LaInO3 in P63/mmc, +1.2% biaxial strain in the (0001) plane
functional: PBEsol
lowest optical phonon at the zone centre (negative if imaginary): 70.71 cm⁻¹

Ge5SSeTe3 in Cm, -1% biaxial strain in the (001) plane
functional: PBEsol
lowest optical phonon at the zone centre (negative if imaginary): 44.90 cm⁻¹

GaPtZr in P6₃/mmc, No. 194, -0.75% [112̄0] uniaxial strain
functional: HSE06
lowest optical phonon at the zone centre (negative if imaginary): 41.17 cm⁻¹

C₂N₂NbW₃ in Pmm2, No. 25
functional: PET-OMat-S (machine-learned potential)
lowest optical phonon at the zone centre (negative if imaginary): 105.3 cm⁻¹

ordered CdS₀.₂₅Se₀.₂₅Te₀.₅ in Cm, No. 8
functional: r2SCAN
lowest optical phonon at the zone centre (negative if imaginary): 30.72 cm⁻¹

MgHg2S3 in Cc, +3.6% uniaxial strain along [010], other dimensions held
functional: MACE-MPA-0 (machine-learned potential)
lowest optical phonon at the zone centre (negative if imaginary): 27.31 cm⁻¹

CoCu₂ in C2/m, No. 12, in the IrCu₂ lattice
functional: r2SCAN
lowest optical phonon at the zone centre (negative if imaginary): 67.05 cm⁻¹

MgCd2SeTe2 in Cm, at 4 GPa
functional: r2SCAN
lowest optical phonon at the zone centre (negative if imaginary): 31.96 cm⁻¹
mean lattice thermal conductivity at 300 K: 2.457 W/(m K)
mean lattice thermal conductivity at 300 K with a single isotope of each element: 2.480 W/(m K)